Computed values

formula; space group; method; states at the Fermi level [per eV per atom]
Zr2Zn3Al; Pmm2; DFT-r2SCAN; 0.46
NpFe2Ge2; C2/m; DFT-r2SCAN; 0.51
Ca8Bi5Te; I-4; r2SCAN+rVV10; 0.44
Sc4Rh2PdSn; R-3m; DFT-r2SCAN; 0.49
Sc6CuAs2; P-62m; DFT-r2SCAN; 0.53
Sc3ZrC2Sb2; P3m1; DFT-r2SCAN; 0.52
La5AgSi3; P-62m; DFT-r2SCAN; 0.41
Ni2RuSe4; P-1; DFT-r2SCAN; 0.54
Ba3Cu2Zn2P4; P-3m1; DFT-r2SCAN; 0.063
Pt3Bi2Sb2; P21/c; DFT-r2SCAN; 0.40
Y3Pt12Sb; P4/mmm; DFT-r2SCAN; 0.52
La2ScPd2; P4/mbm; DFT-r2SCAN; 1.12
Hf3Zn3C; Fd-3m; DFT-r2SCAN; 0.58
ZrCoPdIn; F-43m; DFT-r2SCAN; 0.34
IrNb3S6; P6322; DFT-r2SCAN; 0.24
TaNb6Mo5; Cmmm; DFT-r2SCAN; 0.65